Al2TeSeAt2 (space group P-1) / r2SCAN+D4 (remark: doubtful: it includes the strain energy of another functional's geometry) / energy of mixing from AlSeAt and AlTeAt in the C2/m structure 3.145 meV/atom